Calculations on Cd$_{4}$ZnHgSe$_{6}$ (space group P1) with B3LYP yield a calculated VBM–CBM gap of 1.54 eV.

With BLYP, we obtain for YSO (space group C2/m) (Cm order with 54% unlike pairs) a calculated VBM–CBM gap of 2.26 eV.

Calculations on Hf3Zr3GeSi2 (space group P-62m) (+0.5% biaxial strain in the (11-20) plane) with hybrid DFT (HSE06) yield a calculated VBM–CBM gap of 0.00 eV.

With HSE12s, we obtain for LaAuGa$_{2}$Al$_{4}$ (space group P4/mmm) a calculated VBM–CBM gap of 0.00 eV.

Calculations on MgSnPSb (space group I2$_{1}$2$_{1}$2$_{1}$) with DFT (r2SCAN) yield a calculated VBM–CBM gap of 0.81 eV.

Calculations on In$_{2}$PAs (space group Pm) (+2.4% biaxial strain in the (001) plane, other dimensions held) with hybrid DFT (HSE06) yield a calculated VBM–CBM gap of 0.54 eV.

With HISS, we obtain for Zn$_{2}$SnSiO$_{6}$ (space group R3) a calculated VBM–CBM gap of 5.46 eV.

With LDA+SOC, we obtain for ScZr$_{8}$ (space group P6/mmm) a calculated VBM–CBM gap of 0.00 eV.